Computed values

Ag3Cu2 [C2/m] by hybrid DFT (HSE06) => formation energy per atom 0.1 eV per atom
intermetallic Zr8Co3Ni [No. 89] by DFT (LDA) (remark: doubtful: it includes the strain energy of another functional's geometry) => formation energy per atom -0.3 eV per atom
ZnGa2SeSTe2 [No. 1] by DFT-PBEsol => formation energy per atom -0.5 eV per atom
intermetallic SrIrZn2 [No. 160] by DFT-PBEsol => formation energy per atom -0.2 eV per atom
intermetallic Hf2Mn3Ir [No. 166] by hybrid DFT (HSE06) (remark: not the ground state) => formation energy per atom -0.3 eV per atom
ordered Sn0.25Ge0.25Si0.5O2 [No. 71] by DFT (LDA) => formation energy per atom -2.5 eV per atom
LiAg5In2Al4Se12 [No. 82] by MACE-MPA-0 (machine-learned potential) => formation energy per atom -0.6 eV per atom
NbPtCu [P-6m2] by optB88-vdW => formation energy per atom -0.4 eV per atom
intermetallic ZrNb2Pd3Zn6 [No. 44] by TM (remark: doubtful: it includes the strain energy of another functional's geometry) => formation energy per atom -0.3 eV per atom
intermetallic Cu3Al5 [No. 25] by PET-MAD-S 1.6 (machine-learned potential) => formation energy per atom -0.1 eV per atom
intermetallic Ag2In [No. 71] by PET-OMat-S (machine-learned potential) => formation energy per atom 0.0 eV per atom
TaOs2In [Fm-3m] by DFT (r2SCAN) => formation energy per atom -0.2 eV per atom
Ca3GeO5 [No. 215] by DFT-PBEsol => formation energy per atom -2.6 eV per atom
hafnium tin sulfide HfSnS4 [No. 82] by PET-MAD-S 1.6+D3(BJ) (machine-learned potential) => formation energy per atom -1.0 eV per atom
TaSnSSe3 [No. 156] by r2SCAN+D3(BJ) => formation energy per atom -0.6 eV per atom
P2Te2O7 [C2/m] by hybrid DFT (HSE06) => formation energy per atom -1.0 eV per atom
ordered In0.5Ga0.5AlO3 [No. 160] by DFT-PBEsol => formation energy per atom -2.3 eV per atom
manganese scandium oxide MnSc2O [No. 160] by DFT-PBEsol => formation energy per atom -1.4 eV per atom
cesium lead iodide Cs2PbI4 [No. 12] by MACE-MPA-0 (machine-learned potential) => formation energy per atom -1.3 eV per atom
ordered In0.6Al0.4As0.8Sb0.2 [No. 44] by PET-OMat-S (machine-learned potential) => formation energy per atom -0.3 eV per atom
intermetallic MoRh2Zn [No. 139] by WC => formation energy per atom -0.2 eV per atom
delafossite AgGaO2 [No. 166] by mBEEF (remark: doubtful: it includes the strain energy of another functional's geometry) => formation energy per atom -1.4 eV per atom
Be3Zn3S4Te2 [No. 156] by DFT (r2SCAN) => formation energy per atom -0.8 eV per atom
ordered Cd0.25Zn0.75Te0.5S0.5 [No. 38] by r2SCAN+D3(BJ) => formation energy per atom -0.7 eV per atom